First-principles data

MgAgCl₃ in P3̄1m by PET-MAD-S 1.6 (machine-learned potential) (remark: without LO-TO splitting) -> highest phonon wavenumber at q = 0 (without LO–TO splitting) 303 cm⁻¹
HfAgZn2 in Fm-3m by PBEsol+SOC (remark: without LO-TO splitting) -> highest phonon wavenumber at q = 0 (without LO–TO splitting) 189 cm⁻¹
Ni₆Ge₂Si in P6̄2m by DFT-PBEsol (remark: without LO-TO splitting) -> highest phonon wavenumber at q = 0 (without LO–TO splitting) 399 cm⁻¹
ScZrRuCo in P4mm, +1.2% biaxial strain in the (100) plane by DFT (r2SCAN) (remark: without LO-TO splitting) -> highest phonon wavenumber at q = 0 (without LO–TO splitting) 298 cm⁻¹
Cd₂HgZnTe₄ in P3m1 by DFT (r2SCAN) (remark: without LO-TO splitting) -> highest phonon wavenumber at q = 0 (without LO–TO splitting) 179 cm⁻¹
HfTiGe₄ in Amm2, +1.2% biaxial strain in the (001) plane by DFT (r2SCAN) (remark: without LO-TO splitting) -> highest phonon wavenumber at q = 0 (without LO–TO splitting) 246 cm⁻¹
PtCu2In in P4/mmm by MACE-MPA-0 (machine-learned potential) (remark: without LO-TO splitting) -> highest phonon wavenumber at q = 0 (without LO–TO splitting) 187 cm⁻¹
ScSnTe in P4/nmm, +1% biaxial strain in the (001) plane, other dimensions held by hybrid DFT (HSE06) (remark: without LO-TO splitting) -> highest phonon wavenumber at q = 0 (without LO–TO splitting) 197 cm⁻¹
In₃BSbAs₃ in R3m by PET-OMat-S (machine-learned potential) (remark: without LO-TO splitting) -> highest phonon wavenumber at q = 0 (without LO–TO splitting) 566 cm⁻¹
Ca₄SeS₂Te in Pmmm by hybrid DFT (HSE06) (remark: without LO-TO splitting) -> highest phonon wavenumber at q = 0 (without LO–TO splitting) 267 cm⁻¹
Ca₄Pt₂FeNiN₂ in I4/mmm, -1.6% biaxial strain in the (001) plane by DFT (r2SCAN) (remark: without LO-TO splitting) -> highest phonon wavenumber at q = 0 (without LO–TO splitting) 798 cm⁻¹
In4Cu4BiSb3 in P-43m by DFT (r2SCAN) (remark: without LO-TO splitting) -> highest phonon wavenumber at q = 0 (without LO–TO splitting) 151 cm⁻¹
TiTaNbIr in F4̄3m, -0.5% biaxial strain in the (001) plane by DFT (r2SCAN) (remark: without LO-TO splitting) -> highest phonon wavenumber at q = 0 (without LO–TO splitting) 262 cm⁻¹
cooperite (PtS) by BEEF-vdW (remark: without LO-TO splitting) -> highest phonon wavenumber at q = 0 (without LO–TO splitting) 439 cm⁻¹
AuAsO₂ in P2₁/m, +0.8% biaxial strain in the (001) plane by DFT (r2SCAN) (remark: doubtful: this method may have relaxed the cell to another structure than the given one; without LO-TO splitting) -> highest phonon wavenumber at q = 0 (without LO–TO splitting) 732 cm⁻¹
NbNi₂Si₃ in P4̄m2 by DFT (r2SCAN) (remark: without LO-TO splitting) -> highest phonon wavenumber at q = 0 (without LO–TO splitting) 375 cm⁻¹